Calculated properties

formula  space group  system  functional  remark  result
bare Cu(111) slab  -  Sn atom (bonded to 4 F) of intact adsorbed SnF4, coverage 1.14 × 10¹⁴ cm⁻²  PBEsol ΔSCF on r²SCAN+rVV10 geometries  not checked against measurements; partly dissociated, with a bond stretched by over 18%  shift in Sn 3d5/2 core ionisation energy (binding energy plus adsorbate-free surface work function) relative to tin attached to 4 F in SnF₄ gas -4.49 eV
the aqueous oxidation of the Si-Si bond of Si(OH)3-SiH2OH (a cluster model of silicon) by peracetic acid  -  3 further explicit waters, etchant at 1 mol/L, multistep oxidation  r²SCAN-D4/SMD//B3LYP-D4  this method missed its lab check  reactant-complex free energy at 25 °C, referenced to the free reactants 3.3 kJ mol⁻¹; first transition-state free energy referenced to the reactants at infinite separation (silicon–oxygen bond formation, 25 °C) 68.7 kJ mol⁻¹; intermediate Gibbs free energy w.r.t. reactants at infinite separation (unbroken bond, 25 °C) 36.0 kJ mol⁻¹; Gibbs free energy change from the free reactants to the second transition state (Si–O bond forms as the Si–Si and O–O bonds break) at 25 °C 31.1 kJ mol⁻¹; G_rel of the product complex (25 °C, reference: infinitely separated reactants) -570.0 kJ mol⁻¹
ruthenium impurity diffusion along the Σ7 [1̄11](321) STGB of FCC iridium  -  -  PBEsol  the same calculation in r2SCAN missed its lab check  energy barrier for migration along [1̄11] of the pair formed by Ru on an Ir site and an Ir vacancy 1.54 eV; energy barrier for migration along [14̄5] of the pair formed by Ru on an Ir site and an Ir vacancy 1.57 eV
V_O–2H complex near the interface of a-La₂O₃ on a-SiO₂  -  a-La₂O₃ side of interface 1, d = 0.5 Å  r²SCAN  one site in one model; a nearby site is lower; a lower state of another sort isn't counted; includes a wider rearrangement of the stack; a lower structure may be missing; the passivant doesn't stay bonded at the defect; an unsure charge correction; not checked against measurements  binding energy of 2 H relative to free atoms (positive = bound), with the Fermi level at the valence band maximum of amorphous La₂O₃ 9.44 eV
Fe (elemental iron)  Im3̄m  brittle cleavage along a (100) sheet of P solutes occupying Fe lattice sites, phosphorus sheet concentration 3.22/nm², equivalent to 1 in every 4 primitive planar cells, neutral supercell, split at an interlayer distance of 1.39 Å  PBEsol  -  normal traction Tn at rigid opening δ = 0.25 Å 27.4 GPa; normal traction Tn at rigid opening δ = 0.45 Å 36.0 GPa; normal traction Tn at rigid opening δ = 0.6 Å 37.6 GPa; normal traction Tn at rigid opening δ = 0.65 Å 37.5 GPa; normal traction Tn at rigid opening δ = 0.9 Å 33.2 GPa; normal traction Tn at rigid opening δ = 1.4 Å 18.8 GPa
a 6-layer stack of WS2 in AbA CaC AbA BcB AbA BcB stacking  -  sites lettered from the bottom, anions in capitals  rev-vdW-DF2 with spin-orbit coupling  not checked against measurements  atom-averaged electrostatic potential of layer 2 minus that of layer 1 (counting from the bottom) 67.9 mV; atom-averaged electrostatic potential of layer 3 minus that of layer 2 (counting from the bottom) -60.1 mV; atom-averaged electrostatic potential of layer 4 minus that of layer 3 (counting from the bottom) -59.7 mV; atom-averaged electrostatic potential of layer 5 minus that of layer 4 (counting from the bottom) 59.0 mV; atom-averaged electrostatic potential of layer 6 minus that of layer 5 (counting from the bottom) -67.9 mV
h-boron nitride  -  (N_B–Va_B) defect complex, at the measured lattice, charge 0, Cs symmetry, local vibrational mode: the only one, mainly a stretch of N-N  r²SCAN  may lie within the host's longitudinal optical band  harmonic ¹⁴N → ¹⁵N isotope shift for the defect N atom -20.2 cm⁻¹; ¹⁴N → ¹⁵N isotope shift of the harmonic frequency for an N atom 1.24 Å from the defect N atom -14.5 cm⁻¹
surface reaction RuF₅(ads) + Al(ads) → RuF₄(ads) + AlF(ads) on Al/Ru-terminated RuAl(110)  -  -  rev-vdW-DF2  -  Ru-F separation at the saddle point for the dissociating bond 2.32 angstrom; forming F-Al bond distance at the TS 2.28 angstrom; imaginary frequency of the transition state (magnitude, rigid slab) 136 cm⁻¹; q_Bader(ads) at the TS -1.28 e; zero-point energy contribution to the forward activation barrier -0.03 eV